First-principles data

crystal, symmetry, system, functional, change in volume [%]
B1 Ge2 Nb1, "R3m, #160", pressurized to 20 GPa, GGA-PBEsol, -11.45
Re1 S1 Te1, "P-6m2, #187", pressurized to 4 GPa, PBE+D3(BJ), -6.914